Simulation summary

r2SCAN on HSE06 geometries predicts that a complex of magnesium incorporated on the aluminum sublattice and hafnium incorporated on the aluminum sublattice in alpha-Al₂O₃ (charge -1, spin 1/2, about C3 symmetry, nucleus: Mg with 6 O at 1.96 to 2.13 Å, part of the defect, 2.78 Å from the atom with the most spin) has a ²⁵Mg NQCC of 4.08 MHz and a ∫(ρ↑ − ρ↓) dV over the atom's Voronoi cell of 0.013 electrons.
DFT-HSE06 gives Ga on Zr's site next to Nb on Zr's site in monoclinic ZrO2 [P21/c] (charge -1, spin 1/2, about C1 symmetry, nucleus: Nb with 7 O at 1.99 to 2.28 Å, part of the defect and with the most spin) (remark: transition-metal guests' couplings missed their lab check; much of the isotropic part may be the PAW potential's error; the PAW potential put a test molecule's isotropic part far off; the orbital term is left out, and may be large) a principal component of A(⁹³Nb) with the smallest absolute value of -23.6 MHz, an intermediate-magnitude ⁹³Nb A-tensor eigenvalue of -301 MHz, a ⁹³Nb principal hyperfine coupling constant of largest magnitude of -394 MHz and an A_iso,core(⁹³Nb) of -48.7 MHz.
r2SCAN+rVV10 on rescaled r2SCAN geometries gives N at a vacancy trap on the Ni sublattice of Ni₂Al₃ [P3̄m1] (N next to 4 Al) (remark: not checked against measurements; the lowest interstitial has a host atom off its site, which may take a high barrier to reach; in the undisturbed crystal it would dissolve less, bind to vacancies more strongly and perhaps move faster) an E_b of interstitial N to the vacancy (no ZPE, E_b > 0 for attraction) of 1.23 eV and a zero-point-corrected vacancy binding energy E_bind of interstitial N (ZPE from r2SCAN, positive when binding is favorable) of 1.23 eV.
optB86b-vdW predicts that a bilayer of H-MoSeTe (Te-Mo-Se from the bottom) on H-MoSeTe (Se-Mo-Te from the bottom) in AbA BaB stacking (sites lettered from the bottom, anions in capitals) (remark: not checked against measurements) has a vacuum-aligned VBM (upper-side vacuum) of -5.599 eV and a CBM energy referenced to the top-surface vacuum level of -4.536 eV.
DFT-r2SCAN gives vacancy-mediated migration of yttrium in RuTi [Pm3̄m] (on Ti's site, paired with a vacancy of Ti) a Bader charge on Y in the most stable configuration of 1.45 e, a local magnetic moment on Y in the most stable configuration of 0 μB, a relaxation volume in the lowest-energy state of 3.8 Å³, a d_min(Y-Ru) in the lowest-energy configuration of 2.70 angstrom and a d_min(Y-Ti) in the lowest-energy configuration of 3.12 angstrom.
RPBE on rescaled r2SCAN geometries gives a free-standing (101̄1) nanofilm (thickness 0.45 nm) of Ti [P6₃/mmc] (4 atomic layers, both faces Ti-terminated and cut 0.37 Å above the next layer) a g(E_F), electronic density of states per atom at the Fermi level of 0.194 states/(eV atom).
RPBE//rev-vdW-DF2 gives cyclo[CCHCHCH(O)CHCH]* → cyclo[CCCHCH(O)CHCH]* + H* on Ir(100) (remark: not checked against measurements) a ΔE of reaction with adsorbates at infinite separation of -0.07 eV.
ωB97X-D3(BJ) predicts that gaseous Ir(N(CH3)2)(CO)4 has a net dipole moment of 1.21 D.
HSE06 on r2SCAN geometries gives a Zn atom (bonded to 4 O; 2.74 Å from the defect) at an O vacancy holding two H (charge 0; as two H on metals; the missing O was bonded to 2 In and 2 Zn; nearest metals Zn at 1.8 Å, In at 2.2 Å, In at 2.4 Å, Zn at 2.6 Å and Ga at 3.3 Å) in amorphous In-Ga-Zn oxide (In:Ga:Zn = 1:1:2) (remark: such values missed their lab check; a learned potential made the glass; the sign means little, as η is near 1) a QCC C_Q for Zn-67 of 23.3 MHz.
binary-encounter-Bethe (BEB) theory on G0W0 levels//ωB97X-D3(BJ) predicts that gaseous MoCl5(NiPr2) (name: pentachloro(diisopropylamido)molybdenum) (remark: not checked against measurements; spin-contaminated) has a total EI cross section (10 eV) of 0.0673 Å², a total EI cross section (12 eV) of 1.34 Å², a total EI cross section (15 eV) of 6.19 Å², a total EI cross section (20 eV) of 16.2 Å², a total EI cross section (30 eV) of 29.8 Å² and a total EI cross section (50 eV) of 40.4 Å².
HSE06//r2SCAN+rVV10 gives Ge(100)-(2×1), with one H on each dimer atom, after adsorbing 3.1 HCl per nm² (1.28 nm² cell) (remark: a rebuilt layer, which a real surface needn't reach; r2SCAN+rVV10 missed its lab check on level shifts) a highest occupied energy level in the top half of the slab with respect to vacuum of -6.04 eV and a LUMO energy of the top half of the slab with respect to the vacuum level of -4.07 eV.
DFT-r2SCAN predicts that an In atom (bonded to 4 O; 3.68 Å from the defect) at an O vacancy (charge +2; the missing O was bonded to 3 In and 1 Zn; nearest metals Zn at 1.8 Å, In at 2.5 Å, In at 2.7 Å, In at 2.7 Å and Zn at 3.0 Å) in amorphous In-Zn oxide (In:Zn = 1:1) (remark: not checked against measurements; a learned potential made the glass; includes a lasting rearrangement of the glass; without the cell's charged background, about 0.2 eV higher per unit of positive charge; with the core hole its sign may differ) has an In 1s binding energy shift without final-state effects, relative to the In average in the defect-free film of -0.20 eV and an initial-state In 1s core-level binding energy shift relative to the same atom in the defect-free structure of -0.20 eV.
PBEsol on r2SCAN geometries gives bismuth incorporated on the silicon sublattice in CoSi₂ [Fm3̄m] (remark: not checked against measurements) a dissolution energy of Bi with elemental bulk Bi and Si as reference states of 3.32 eV.
DFT-r2SCAN predicts that the recoil ejection of SiF(OH) from the surface of bare low-quartz SiO₂(0001), reconstructed with surface siloxane bridges, plus 3.5 added HF per nm² (kick along the outward normal to the group SiF(OH) as a whole, which has 2 Si-O bonds to the surface and whose Si lies 2.08 Å below the highest atom, 1.44 nm² cell at 0 K) has an average Si-O bond length to the surface before the kick of 1.61 angstrom, a length of the group's internal Si-O bond before the kick of 1.61 angstrom, a length of the group's internal Si-F bond before the kick of 1.60 angstrom, a length of the group's internal O-H bond before the kick of 0.97 angstrom, a net Bader charge on the group before the kick of 1.61 e and a pre-recoil Bader charge Q_B of the Si that receives the kick of 3.24 e.
rev-vdW-DF2 + harmonic transition-state theory gives inward diffusion of H at the ferromagnetic Co(0001) surface (the most weakly bound atom of an adsorbed layer of 10.5 H atoms/nm² (5 per cell), with the others left on the surface, from its most stable site up to 2.15 Å deep to that 2.15 to 4.3 Å deep, no tunneling) (remark: not checked against measurements) a log₁₀ k (T = 200 °C, k in s⁻¹) of 6.7, a log₁₀ k (T = 300 °C, k in s⁻¹) of 7.8 and a log₁₀ k (T = 400 °C, k in s⁻¹) of 8.6.
r2SCAN+rVV10 gives a cluster of 5 Sn atoms on W(110) precovered with 0.5 ML of O at threefold sites in a (2×1) pattern (lowest form found, unreacted with the surface) (remark: this method missed its lab check; the flat form isn't level) a per-atom dissociation energy of the supported cluster into isolated adatoms of -0.04 eV, a mean adsorption energy per atom relative to free atoms (positive = exothermic) of 3.54 eV and a fragmentation energy into adsorbed clusters of 3 and 2 atoms of -0.24 eV.
DFT-PBEsol predicts that the band of the twist of NH2 bonded to Hf and Si (mixed with the rock of NH2 bonded to Hf and Si; the lower in wavenumber of 2 such; one mode per cell) at the reacting site after the step N-HfCl3* + NH3 → N-HfCl2(NH2)* + HCl (earlier: HfCl4 binds at N-H and loses Cl as HCl) on β-Si₃N₄(0001) functionalized with NH₂ at 6.0/nm² and NH at 6.0/nm² (1.5 nm² cell) (remark: not checked against measurements; the product may have lower forms) has a per-cell infrared absorption intensity for light polarized normal to the surface of 0.7 km/mol.
r2SCAN+rVV10 gives the ligand transfer F* + CH3COOH → CH3COO* + HF, which hands CH3COO to a top Zr atom (originally bonded to 6 F) on (100)-oriented β-ZrF₄ surface (1.54 nm² cell) a r(O-Zr) at the TS, bond formed of 2.06 angstrom, a r(H-F) at the TS, bond formed of 0.95 angstrom, a r(H-O) at the TS, bond broken of 2.18 angstrom and a lower-bound estimate of the imaginary harmonic frequency at the transition state of 418 cm⁻¹.
DFT-r2SCAN gives Ge on V's site in VN [P-6m2] a Bader charge on Ge of 1.40 e, a magnetic moment on the Ge atom of 0 μB, a relaxation volume of 2.9 Å³, a d_min(Ge-N) of 2.12 angstrom and a d_min(Ge-V) of 2.66 angstrom.
r2SCAN-D4//ωB97X-D3(BJ) predicts that the gas-phase abstraction Ir(EtCp)(CO)2 + Cl → Ir(cyclo[C(CH2CH2)CHCHCHCH])(CO)2 + HCl (remark: the same calculation in ωB97M-V missed its lab check on activation energies; the saddle lies below the separated products) has an enthalpy of activation at 298 K (doublet pathway, from separated reactants) of -46.4 kJ mol⁻¹.
r2SCAN (VASP) predicts that Au-site P at the (111) ISF in Au [Fm3̄m] has a Q_Bader(P), site nearest the fault plane of 0.1 e, a closest phosphorus–gold contact at the position nearest the plane of the fault of 2.463 angstrom, an off-site shift Δr(P) at the site closest to the fault of 0.69 angstrom, a QTAIM charge of P at a site remote from the fault of 0.1 e, a distance from P to its nearest Au neighbor in the bulk-like region far from the fault of 2.519 angstrom and a distance of the P atom from its ideal site in the bulk-like region far from the fault of 0.61 angstrom.
harmonic transition-state theory on optB88-vdW//rev-vdW-DF2 predicts that the reaction Al(N(CH3)2)3* → Al(N(CH3)2)2* + N(CH3)2* on Al-terminated θ-CuAl2(001) precovered with 3.3 (Cp) per nm² (1.83 nm² cell) (remark: the same calculation in rev-vdW-DF2 missed its lab check on clean surfaces' barriers; the surface itself rearranges; the layer rearranges into a higher form than its reference, and a lower one may exist; the search may have missed a lower arrangement of the layer; may be too fast, as any rise to the separated fragments isn't counted) has a 200 °C forward rate constant, log10(k/s⁻¹) of -5.5, a 300 °C forward rate constant, log10(k/s⁻¹) of -2.7, a 400 °C forward rate constant, log10(k/s⁻¹) of -0.7 and a log10 of the probability of reaction per impinging gas molecule at 300 °C, provided the layer does not block it of -10.0.
r2SCAN on r2SCAN+rVV10 geometries predicts that a Cl atom (in Cl2S, which has no bond to the surface; bonded to S; one of 2 alike) of reacted SOCl2 (split into Cl2S (with no bond to the surface) and O (on Si)) on 2×1-reconstructed Si(100) slab with both atoms of every dimer singly Cl-terminated (coverage 0.85 per nm²) (remark: other products may be lower) has an initial-state Bader charge of Cl (no core hole) of -0.23 e.
DFT-HSE06 gives a complex of zinc incorporated on the indium sublattice and magnesium incorporated on the indium sublattice in c-In₂O₃ (in its lowest form at each charge) (remark: not checked against measurements) a relaxation volume ΔV_rel of the 0 charge state of -7.0 Å³, a minimum dE_f/dε over defect orientations for biaxial tensile strain in the (001) plane, charge state 0 of 36 meV/%, a (dE_f/dε_∥)_max over orientations, (001) biaxial strain, tension positive, q = 0 of 157 meV/%, a strain sensitivity of the defect formation energy under [110] uniaxial tensile stress, signed minimum over orientations (q = 0) of 6 meV/% and a dE_f/dε for uniaxial stress ∥ [110] (ε > 0 in tension, q = 0, max. over orientations) of 83 meV/%.